Computed values

## erbium-doped Hf0.5Zr0.5O2, monoclinic P21/c polymorph, 6.25% cation-site substitution, 1.56% of O sites vacant as compensation, stress-free, one quasi-random Hf15Zr15Er2O63 cell
hybrid DFT (HSE06) results
remark: not checked against measurements; 4f levels left out
calculated band-gap energy (counting any defect levels): 5.31 eV

## (2×1)-reconstructed Ge(100) surface with one Ge–OH and one Ge–H per dimer, all Ge–OH on the same side of the row, Si atom (in SiH3; bonded to 3 H, and to O of the surface) of the adsorbed product of the step O-H* + SiH3(NiPr2) → O-SiH3* + HNiPr2, coverage 0.78 per nm²
r2SCAN on r2SCAN+rVV10 geometries results
remark: the product may have lower forms
ground-state Bader charge of Si: 2.78 e
Bader atomic charge q(Si) in the core-hole final state, hole charge counted: 2.15 e
adsorbate's uptake of Bader electrons in response to core ionisation (overstates the charge transfer): 0.33

## fcc aluminum, vacancy-mediated Mo diffusion on the Al sublattice, path: the lowest for long-range travel
DFT (r2SCAN) results
migration energy barrier: 2.50 eV

## wurtzite ZnO(0001), hydroxylated at 5.6 bridging OH per nm², with Cl substituted for 5.5 OH per nm², removal of one surface atom as ZnCl2(g), 1.08 nm² cell
rev-vdW-DF2//r2SCAN+rVV10 results
remark: not checked against measurements; an upper bound; the polar slab has an unscreened field
removal energy at the easiest site found, with any ligands taken from the surface: 3.32 eV

## Ni2Si (Pnma), P on Ni's site, the 4c Ni site whose nearest neighbor is Si at 2.29 Å
PBEsol + defect scattering theory results
remark: not checked against measurements
orientationally averaged specific residual resistivity (dilute limit): 30.5 μΩ cm per at.%

## gas-phase dissociative electron attachment e⁻ + Hguan → guan + H⁻, parent molecule: N,N'-diisopropyl-N'',N''-dimethylguanidine, guan: the neutral radical of the N,N'-diisopropyl-2-dimethylamidoguanidinato ligand
PBE0-D3(BJ)//ωB97X-D3(BJ) results
remark: not checked against measurements
thermodynamic energy threshold E_thr at 0 K: 3.40 eV

## amorphous phase of In-Ga-Zn-O with 1:3:6 cation stoichiometry, O atom (bonded to 2 Ga and 2 Zn at 1.92 to 2.01 Å), defect-free, quenched sample 4
r2SCAN with semicore states results
remark: such values missed their lab check; a learned potential made the glass
C_Q(¹⁷O): 2.92 MHz

## gas-phase dissociative ionization e⁻ + Co(allyl)(CO)2 → Co(allyl)(CO)⁺ + CO + 2 e⁻
ωB97M-V//ωB97X-D3(BJ) results
remark: not checked against measurements; far from the other functionals; the double hybrid and the other functionals disagree; spin-contaminated
thermodynamic energy threshold E_thr at 0 K: 8.10 eV

## Cl loss from MoOCl3⁺ to give MoOCl2⁺ in the gas phase
ωB97M-V//ωB97X-D3(BJ) results
remark: not checked against measurements
fragmentation energy at 0 K: 3.71 eV

## gaseous Hf(SH)2, name: bis(sulfanyl)hafnium
ωB97M-V without VV10//ωB97X-D3(BJ) results
dipole moment μ: 1.46 D

## monoclinic hafnium oxide, H interstitial defect neighboring a N interstitial defect, net spin 1 μB at charge -1 and 0 μB at charge -2, in a metastable form at charge -2
HISS results
remark: one charge is never the lowest (negative U); the same atoms are lower as another defect; such values missed their lab check
Franck–Condon relaxation energy in charge state -1 after a vertical transition from charge state -2: 1.69 eV
HR factor, q = -1, starting at the q = -2 geometry: 51
ħω_eff, charge state q = -1, along the -1/-2 configuration coordinate: 29 meV
Franck–Condon relaxation energy in charge state -2 after a vertical transition from charge state -1: 1.83 eV
HR factor, q = -2, starting at the q = -1 geometry: 57
ħω_eff, charge state q = -2, along the -1/-2 configuration coordinate: 29 meV

## 2,2,6,6-tetramethyl-3,5-heptanedione (enol) adsorbed on hydroxylated α-Al2O3(0001), with 15.3 bridging OH per nm², coverage 0.73 per nm², intact
rev-vdW-DF2//r2SCAN+rVV10 results
remark: not checked against measurements
E_ad (negative values indicate attraction to the surface): -0.88 eV

## bare Rh(111), ordered monolayer of the thiol C4H10S (R-SH → RS* + ½ H2, R = butyl), 5.36 molecules per nm², 1 per cell
BEEF-vdW on rev-vdW-DF2 geometries results
remark: not checked against measurements
reaction energy per molecule relative to the uncoated surface and gas-phase molecules (negative = favorable): -1.67 eV
work function of the unfunctionalized surface: 5.36 eV

## β-Si3N4 (P63/m), Zn on Si's site, net spin 1 μB at charge -1 and 0 μB at charge -2
hybrid DFT (HSE06) results
configuration coordinate displacement ΔQ for the -1/-2 transition: 1.12 amu^½ Å
largest shift in atomic position between the relaxed -1 and -2 charge states: 0.09 Å

## 1.56 at.% Si-substituted Ge (Fd-3m, impurity density 6.8×10²⁰ cm⁻³), periodic array of neutral dopants, at the undoped r2SCAN lattice, no spin-orbit coupling, conduction band edge taken at L
DFT (r2SCAN) results
remark: not checked against measurements
conduction band velocity normalized to the undoped band's at the level one electron per dopant would reach (corrected for the dopant array's band folding): 0.99
spectral weight retained by the unfolded CB at the energy that one electron per dopant would fill it to: 99 %
site-projected CB weight on Si (at the filling level for 1 electron/dopant): 1.2 %
fraction of the conduction band on the replaced host atom prior to doping, at the filling level for one electron per dopant: 1.6 %

## gas-phase reaction Al(CH3CH(CH3)O)Cl2 → Al(CH3CHO)Cl2 + CH3
RPBE//PBE0-D3(BJ) results
remark: not checked against measurements
molar reaction enthalpy at 298 K: 307.6 kJ mol⁻¹

## Ru(0001) slab carrying a complete H adlayer in the fcc hollows, reaction HfCp(NMe2)3 → C11H22HfN3* + H* (by C-H scission; HfCp(NMe2)3 = (cyclopentadienyl)tris(dimethylamido)hafnium), 1.01 nm² cell
RPBE//r2SCAN+rVV10 results
remark: r2SCAN+rVV10 missed its lab check on barriers
transition-state energy relative to the separated reactants: 2.03 eV

## BaGa4 (I4/mmm, No. 139), r2SCAN structure
hybrid DFT (HSE06) results
specific Sharvin conductance, (001) plane: 0.253 ×10¹⁵ S/m²
specific Sharvin conductance, (100) plane: 0.416 ×10¹⁵ S/m²
specific Sharvin conductance, (110) plane: 0.369 ×10¹⁵ S/m²
specific Sharvin conductance, (101) plane: 0.400 ×10¹⁵ S/m²
specific Sharvin conductance, (111) plane: 0.364 ×10¹⁵ S/m²

## diamond cubic silicon (Fd-3m, No. 227), Ge interstitial defect, net spin 0 μB at charge 0 and 1 μB at charge -1
hybrid DFT (HSE06) results
remark: one charge would lose its carrier to a band; such barriers missed their lab check, and real ones can be far lower
classical electron-capture energy barrier from the crossing of the configuration-coordinate curves, initial charge 0: 0.02 eV
Marcus-theory energy barrier to electron capture, initial charge 0: 0.02 eV

## heavily bromine-doped β-Ga2O3 (C2/m) with dopants occupying 2.78% of the oxygen sites (1.6×10²¹ atoms/cm³), periodic array of neutral dopants, site beside 3 Ga (1 of them tetrahedral), at the undoped r2SCAN lattice, no spin-orbit coupling
DFT (r2SCAN) results
remark: not checked against measurements; forms that distort the whole host were lower
M_rms·V_cell for dopant scattering of electrons (q = 0.67 Å⁻¹, states 1.21 eV from E_c): 55 eV Å³

## nickel monoaluminide (Pm-3m, No. 221), free-standing (100) slab, 1.29 nm thick,, 9 atomic layers, both faces Al-terminated, with 6.1 O atoms/nm² adsorbed in an ordered layer on the top face, 300 K, current along [011]
DFT (r2SCAN) results
remark: not checked against measurements
ballistic conductance per unit width: 13.5 G₀/nm
area-specific ballistic conductance G_bal/A: 0.813 ×10¹⁵ S/m²
specific ballistic conductance (G/A) divided by its bulk value: 0.791
σ/σ_bulk (same constant τ): 0.634
fraction of the adsorbate-free film's ballistic conductance along the same lattice direction: 0.860

## amorphous InGaZnO4 (cooled at 270 K/ps), O atom (bonded to 2 In, 1 Ga and 1 Zn at 1.98 to 2.18 Å), defect-free, quenched sample 3
DFT (r2SCAN) results
remark: such values missed their lab check; a learned potential made the glass; the sign means little, as η is near 1
C_Q(¹⁷O): -1.40 MHz
asymmetry parameter η of the electric field gradient tensor: 0.95

## surface reaction of acac ligands with adsorbed CH3OH to adsorbed Hacac and CH3O on Mo(110), Hacac: acetylacetone (enol), acac: acetylacetonate
r2SCAN+rVV10//rev-vdW-DF2 results
remark: the same calculation in rev-vdW-DF2 missed its lab check; a lower minimum lies just before the saddle
E_a relative to separately adsorbed reactants: 0.16 eV

## hexagonal gallium nitride, F substitutional on N, in its lowest form at each charge
DFT (r2SCAN) results
remark: not checked against measurements
(2+/0) defect level above the top of the valence band: 2.10 eV
pressure coefficient of the energy separation from the VBM up to the (+2/0) level: -4 meV/GPa
pressure coefficient of E_C − ε(+2/0): 40 meV/GPa